Calculated properties

1. AlBaGa2Zn in I-4m2: PBEsol (remark: without LO-TO splitting) top zone-centre optical mode 253 cm⁻¹
2. VW2 in I4/mmm: optB88-vdW electronic density of states near the Fermi level (within about 0.2 eV) 0.450 states/eV per atom, average electron speed at the Fermi level 6.918 10⁵ m/s
3. AgAs3 in R-3m: OFR2 E_f 0.2 eV atom⁻¹
4. BN in P-6m2, -3% uniaxial strain along [1-100]: rev-vdW-DF2 lowest q = 0 optical phonon frequency ν_opt (minus sign if imaginary) 43.83 cm⁻¹